Task: estimate the DFT-LDA result for C4H5N2O3P (P21/c) (at 4 GPa).
Answer: electron effective mass 2.01 electron masses

Q: What does r²SCAN+rVV10 give for C4H12P10S8 (#2) (at 2 GPa)?
A: The electron effective mass is 1.24 electron masses.

Q: What does hybrid DFT (HSE06) give for MgPb3S4 (#12) (+2% biaxial strain in the (001) plane)?
A: The electron effective mass is 0.27 electron masses.

Task: estimate the SG4 result for La3Y2LuO9 (#156) (-0.75% biaxial strain in the (10-10) plane) (remark: doubtful).
Answer: electron effective mass 2.01 electron masses